Calculated properties

K3ZnCl5 (I4/mcm, #140) by LDA -> theoretical Eg 4.10 eV
body-centered tetragonal ZnO, at 4.5 GPa by HSE06@PBE -> theoretical Eg 2.67 eV; vs expt.: ZnO (P63mc) at ambient pressure: band gap = 3.4 eV (298 K)
Cu4OCl2 (I4/mmm, #139) by GGA-PBE (remark: doubtful: the gap is so narrow that the bands may be crossed or inverted) -> theoretical Eg 0.14 eV
Rb2S3 (Cmc2_1, #36), cell parameters taken from Cs2S3 by PBE+D4 -> theoretical Eg 1.22 eV